Computed values

- Co13Au2Ni12 (I4/mmm), far pair: r2SCAN meta-GGA DOS within ~0.4 eV of EF 0.860 states/eV per atom, spin polarization near EF -68.65 %, total spin moment ms of the cell 32.52 μ_B, largest on-site spin moment 1.990 μ_B, E_int of the pair (< 0 for attraction) -0.259 eV